Crystal  Symmetry  Case  Method  Remark  Result
MoCr4 intermetallic  I4/m  -  BEEF-vdW  -  N(E) within ~0.2 eV of EF 0.754 states/eV per atom
V4Pd  Fmmm  -  SG4  -  N(E) within ~0.2 eV of EF 1.251 states/eV per atom
Co2NiGa3  P-3m1  (10-10) surface, 10.5 Å film  HSE06  -  N(E) within ~0.2 eV of EF 0.271 states/eV per atom; spin polarization ratio near the Fermi energy -5.06 %; maximum site-projected spin moment 1.846 Bohr magnetons
HfTi3Ga2  Pmc21  (110) surface, 9.5 Å film  HSE06  -  N(E) within ~0.2 eV of EF 0.607 states/eV per atom
Nb3Mo2Ru intermetallic  Cmmm  (0 1 0) facet, 20.2-Å-thick slab  r2SCAN+SOC  -  N(E) within ~0.2 eV of EF 0.647 states/eV per atom
WCr  Imma  (001) surface, 12.8 Å film  HSE06  -  N(E) within ~0.2 eV of EF 0.489 states/eV per atom
ordered Ta0.1Nb0.9  P4/mmm  -  rMS-RPBEl  -  N(E) within ~0.2 eV of EF 1.519 states/eV per atom
Sr4Sb2N  I4/mmm  (1 0 0) facet, 12.6-Å-thick slab  r2SCAN+SOC  -  N(E) within ~0.2 eV of EF 0.737 states/eV per atom
PdPtGe (palladium platinum germanide)  P3m1  (11-20) facet, 8.1-Å-thick slab  HSE06  doubtful  N(E) within ~0.2 eV of EF 0.332 states/eV per atom
SrScPt2Zn intermetallic  I-4m2  -  optB86b-vdW  -  N(E) within ~0.2 eV of EF 0.497 states/eV per atom
TiNi4 intermetallic  I4/m  (1 1 0) facet, 4.0-Å-thick slab  r2SCAN+rVV10  doubtful: the average over energy may be far from the value at the Fermi level itself, and can even change the other way  N(E) within ~0.2 eV of EF 1.341 states/eV per atom
HfTa2SnSe8 (hafnium tantalum tin selenide)  P2/m  nanosheet, 2-layer slab  MS1  -  N(E) within ~0.2 eV of EF 0.211 states/eV per atom
Fe2Co3Ni2 intermetallic  -  (100)-oriented film, ca. 8 Å thick, in the ordered crystal's own setting  HSEsol  -  N(E) within ~0.2 eV of EF 0.359 states/eV per atom; spin polarization ratio near the Fermi energy -25.32 %; maximum site-projected spin moment 3.360 Bohr magnetons
IrNi3Se8 (iridium nickel selenide)  P-3m1  nanosheet, 2-layer slab  r2SCAN+D3(BJ)  -  N(E) within ~0.2 eV of EF 0.345 states/eV per atom
ScZrZn2 intermetallic  Fm-3m  (1 1 0) facet, 9.3-Å-thick slab  LDA  -  N(E) within ~0.2 eV of EF 0.923 states/eV per atom
Pd2AuAg2In2 intermetallic  C2/m  -  r2SCAN+D3(BJ)-ATM  -  N(E) within ~0.2 eV of EF 0.302 states/eV per atom